According to RPBE//rev-vdW-DF2, CH3* on Al-terminated NiAl(100) (remark: the same calculation in rev-vdW-DF2 missed its lab check on binding energies) has a harmonic free energy of adsorption at 10 Pa (200 °C) of -1.15 eV, a harmonic free energy of adsorption at 10 Pa (300 °C) of -0.93 eV and a harmonic free energy of adsorption at 10 Pa (400 °C) of -0.71 eV.
At the RPBE//rev-vdW-DF2 level, adsorbed Al(CH3)ClI on θ-CuAl2(101) with mixed Al/Cu termination (remark: the same calculation in rev-vdW-DF2 missed its lab check on binding energies) shows a harmonic free energy of adsorption at 10 Pa (200 °C) of 0.65 eV, a harmonic free energy of adsorption at 10 Pa (300 °C) of 0.92 eV and a harmonic free energy of adsorption at 10 Pa (400 °C) of 1.18 eV.
According to r2SCAN+rVV10//rev-vdW-DF2, adsorbed F atom on RuAl(110) with mixed Al–Ru termination (remark: the same calculation in rev-vdW-DF2 missed its lab check on binding energies; the slab's lower magnetic state isn't used) has a harmonic free energy of adsorption at 10 Pa (200 °C) of -3.60 eV, a harmonic free energy of adsorption at 10 Pa (300 °C) of -3.40 eV and a harmonic free energy of adsorption at 10 Pa (400 °C) of -3.19 eV.
At the optB88-vdW//rev-vdW-DF2 level, CpH adsorbed on Al/Cu-terminated η2-CuAl(001) (axes b < c < a) (remark: the same calculation in rev-vdW-DF2 missed its lab check on binding energies) shows a harmonic free energy of adsorption at 10 Pa (200 °C) of -0.36 eV, a harmonic free energy of adsorption at 10 Pa (300 °C) of -0.08 eV and a harmonic free energy of adsorption at 10 Pa (400 °C) of 0.20 eV.
According to rev-vdW-DF2, SiI3OCH(CH3)2 adsorbed on the Si/Ti termination of Ti5Si3(0001) (remark: this method missed its lab check on binding energies; the program warned about an electronic state; an adsorbate has partly split) has a harmonic free energy of adsorption at 10 Pa (200 °C) of -1.83 eV, a harmonic free energy of adsorption at 10 Pa (300 °C) of -1.53 eV and a harmonic free energy of adsorption at 10 Pa (400 °C) of -1.24 eV.